[r²SCAN] cobalt disilicide, (111) surface slab, about 9 Å thick: work function Φ = 5.34 eV